Mo single atom on suspended monolayer h-BN containing a four-atom vacancy cluster (B + 3 nearest neighbours), initial adsorption site, periodic layer of 68 atoms per supercell
functional: HSE06+rVV10 on r2SCAN+rVV10 geometries
highest filled level relative to the vacuum (on the atom's side): -4.42 eV
lowest empty level relative to the vacuum (on the atom's side): -2.31 eV

the reaction MoBr* → Mo* + Br* on Si-terminated tetragonal MoSi2(112) precovered with 7.3 Si per nm², 1.24 nm² cell
functional: rev-vdW-DF2
remark: this method missed its lab check on clean surfaces' barriers; the surface itself rearranges; the layer rearranges into a lower form than its reference; the search may have missed a lower arrangement of the layer; only an estimate, as no saddle converged
reverse activation barrier from the separately adsorbed products: 0.22 eV

isolated neutral Mn–Ir diatomic system, lowest-energy electronic solution found, vs. two non-interacting atoms
functional: scalar-relativistic ωB97M-V
remark: not checked against measurements; lacks spin-orbit coupling, which matters here
interaction energy (1 Å apart): 137.8 eV
interaction energy (1.1 Å apart): 82.42 eV
interaction energy (1.2 Å apart): 48.59 eV
interaction energy (1.3 Å apart): 28.37 eV
interaction energy (1.4 Å apart): 16.45 eV
interaction energy (1.5 Å apart): 9.526 eV

reaction Rh(cod)(Cp)* → Rh(cyclo[CH2CH2CHCHCH2CHCHCH])(Cp)* + H* on Rh(111) precovered with 5.1 H per nm², 1.57 nm² cell, cod: 1,5-cyclooctadiene
functional: optB88-vdW//rev-vdW-DF2
remark: the same calculation in rev-vdW-DF2 missed its lab check on clean surfaces' barriers
activation barrier from the adsorbed reactant: 0.75 eV
energy of the transition state less that on the clean surface, both relative to the gas: 0.04 eV

amorphous SiO₂ surface model (OH coverage = 4.1 nm⁻²), band of the N-C stretch of CH2 bonded to C and N (mixed with the N-C stretch of CH3 bonded to N; skeletal bend at Hf bonded to two N and two O; 2 modes per cell) at the reacting site after the step O-H* + O-Hf(NEtMe)3* → (O)2Hf(NEtMe)2* + HNEtMe (earlier: Hf(NEtMe)4 binds at O-H and loses NEtMe as HNEtMe), cell covering 1.5 square nanometres
functional: GGA-PBEsol
remark: not checked against measurements; one small patch, and a learned potential made the glass; the product may have lower forms
infrared intensity (per cell, field normal to the surface): 2.7 km/mol

RuAl [Pm-3m], (210) surface, outer planes as cut: Al/Ru/Al/Ru at depths of 0.0/0.7/1.3/2.0 Å
functional: rev-vdW-DF2
remark: not checked against measurements
surface energy (at mid-range chemical potentials): 2.3 J/m2
surface energy (Al-poor limit): 2.4 J/m2
surface energy (Al-rich limit): 2.2 J/m2

amorphous indium gallium zinc oxide with an atomic ratio of In:Ga:Zn = 4:1:1, In atom (bonded to 6 O; 4.00 Å from the defect) at an O vacancy holding one H (charge +1; as H on metal; the missing O was bonded to 1 In and 2 Ga; nearest metals Ga at 1.8 Å, In at 2.3 Å, Ga at 2.7 Å, In at 3.6 Å and In at 3.6 Å)
functional: r2SCAN meta-GGA
remark: such values missed their lab check, which had only other elements; a learned potential made the glass
quadrupole coupling C_Q of ¹¹⁵In: 171 MHz
field-gradient asymmetry η: 0.20

bare AlN(10-10), band of the antisymmetric deformation of CH3 bonded to N (the higher in wavenumber of 2 such; 2 modes per cell) at the reacting site after the step SiMe3(NMe2) → SiMe3* + NMe2*, cell covering 0.9 square nanometres
functional: GGA-PBEsol
remark: not checked against measurements; the product may have lower forms; rough, from few k-points
infrared intensity (per cell, summed over both in-plane directions): 5.5 km/mol

polar orthorhombic (Pca21) HfO₂ with Al on 12.5% of the cation sites and compensating vacancies on 3.12% of the O sites, (111) growth plane, 0% biaxial strain, disorder represented by a single quasi-random Hf₂₈Al₄O₆₂ supercell
functional: r2SCAN+rVV10
remark: not checked against measurements; a more distorted form of the stress-free polar phase is lower
lattice constant a: 5.246 Å
lattice constant b: 4.965 Å
lattice constant c: 5.020 Å

gas-phase reaction Sc(NEtMe)3 + NH3 → Sc(NH2)(NEtMe)2 + HNEtMe
functional: CCSD(T)//PBE0-D3(BJ)
remark: not checked against measurements
reaction enthalpy at 298 K: 7.8 kJ/mol

AlN (wurtzite), Zn content 8.33% and Hf content 8.33% of cation sites, (0001) growth plane, -3% biaxial strain, disorder represented by a single quasi-random Al₄₀Zn₄Hf₄N₄₈ supercell
functional: r2SCAN meta-GGA
remark: the same calculation in r2SCAN+rVV10 missed its lab check
optical permittivity perpendicular to c: 4.56
optical permittivity along c: 4.89

the reaction Ni(Me-amd)* → Ni* + Me-amd* on Ni/Si-terminated NiSi(111), Me-amd: N,N'-dimethylacetamidinate
functional: rev-vdW-DF2
remark: this method missed its lab check
activation barrier from the adsorbed reactant: 0.63 eV

monoclinic HfO2 [P21/c], In on Hf's site next to a vacancy of O, charge +2, spin 1/2, on the O site with 3 Hf at a mean 2.08 Å, about C1 symmetry, nucleus: Hf with 7 O at 2.04 to 2.27 Å, 2.27 Å from the atom with the most spin
functional: HSE06 hybrid DFT
net spin on the atom (in its Voronoi cell): -0.013 electrons
net p spin on the atom (in its PAW sphere): -0.001 electrons
net d spin on the atom (in its PAW sphere): -0.012 electrons

fcc Cu(111) / W-terminated W5Si3-type W5Si3(110) junction, stacking listed from the bottom, 12:2 coincidence supercell, up to 1.8% strain, close-packed rows aligned
functional: PBEsol + Landauer transport
remark: the same calculation in r2SCAN missed its lab check on sharp joins of pure metals; an idealized interface; may not be converged; a lower structure may exist
specific resistance: 2.56 fΩ m²
mean electron reflection probability (incident from the lower Cu): 77.4 %
mean electron reflection probability (incident from the upper W5Si3): 51.2 %
Landauer conductance per area: 0.2515 ×10¹⁵ S/m²

aqueous conversion of [Co(OH)4(H2O)2]⁻ (octahedral, singlet) to [Co(OH)4]⁻ (tetrahedral, quintet), equation balanced using liquid H2O
functional: ωB97M-V/SMD//B3LYP-D4 with no outer waters
remark: not checked against measurements
standard Gibbs energy change at 25 °C: -40.1 kJ/mol

diamond cubic Si, Ga_Si-Feᵢ associate, charge +1, spin 2, about Cs symmetry, nucleus: Si with 4 Si at 2.36 to 2.42 Å and 1 Fe at 2.72 Å, 2.72 Å from the atom with the most spin
functional: DD-PBE0 on HSE06 geometries
remark: the isotropic part lacks core polarization
isotropic ²⁹Si hyperfine coupling a: -5.03 MHz
axial ²⁹Si hyperfine coupling b (A∥ = a + 2b): -1.47 MHz

melt-quenched amorphous InGaZnO₄ (quench rate 270 K/ps), Ga atom (bonded to 4 O; 2.91 Å from the defect) at interstitial H (charge +1; as a hydroxyl; nearest metals Ga at 2.4 Å, Ga at 2.6 Å, In at 2.7 Å, In at 2.8 Å and Ga at 2.9 Å)
functional: r2SCAN meta-GGA
remark: such values missed their lab check; a learned potential made the glass
quadrupole coupling C_Q of ⁷¹Ga: 29.6 MHz
field-gradient asymmetry η: 0.28

O vacancy with added H near the interface of orthorhombic Hf0.5Zr0.5O2(100) on amorphous SiO2, 0.7 Å from interface 1, on the orthorhombic Hf₀.₅Zr₀.₅O₂ side
functional: TASK
remark: one site in one model; one charge is only metastable; the same calculation in HSE06 missed its lab check
transition level above valence band of orthorhombic Hf0.5Zr0.5O2 (0/-1): 5.23 eV

isolated neutral Ni–I diatomic system, most stable electronic state found
functional: scalar-relativistic r2SCAN
highest occupied orbital energy (0.7 Å apart): -1.99 eV
highest occupied orbital energy (0.8 Å apart): -3.44 eV
highest occupied orbital energy (0.9 Å apart): -5.01 eV
highest occupied orbital energy (1 Å apart): -5.32 eV
highest occupied orbital energy (1.1 Å apart): -5.69 eV
highest occupied orbital energy (1.2 Å apart): -6.09 eV

clean Pt(111), reaction RuCp2 → C10H9Ru* + H* (dissociative adsorption), cell cross-section 1.07 nm² parallel to the surface
functional: rev-vdW-DF2//r2SCAN+rVV10
remark: r2SCAN+rVV10 missed its lab check on barriers; a barrierless path may exist; a higher saddle may lie on the way; a lower path may exist; its electronic state is in doubt; the saddle covers only a later part of the step
activation barrier (from the start of the path): 0.72 eV
transition-state energy (relative to the separated reactants): -0.67 eV
reverse barrier: 0.38 eV
overall barrier (largest rise from any state to a later one): 0.72 eV

dissociative ionization of gaseous SbCl by electron impact to give Sb + Cl⁺ + 2 e⁻
functional: CCSD(T)//ωB97X-D3(BJ)
remark: not checked against measurements
thermochemical threshold energy at 0 K: 15.88 eV

tetragonal (P42/nmc) ZrO2 with Y on 12.5% of the cation sites and compensating vacancies on 3.12% of the O sites, stress-free, one quasi-random Zr28Y4O62 cell
functional: r2SCAN+rVV10
mean Born effective charge of Y: 3.98 e
mean Born effective charge of Zr: 5.39 e
mean Born effective charge of O: -2.69 e

gas-phase ion-pair formation e⁻ + GaH(OMe) → GaH⁺ + OCH3⁻ + e⁻
functional: CCSD(T)//ωB97X-D3(BJ)
remark: not checked against measurements
thermochemical threshold energy at 0 K: 9.31 eV

reaction Nb(N(CH3)2)5(g) + 19/2 SiH2Cl2(g) → NbSi2(s) + 4 SiHCl3(g) + 7/2 SiCl2(g) + 5 HCN(g) + 10 H2(g) + 5 CH4(g)
functional: CCSD(T) with measured sublimation enthalpies and rev-vdW-DF2's formation energy of the solid
reaction enthalpy at 298 K: 7.28 eV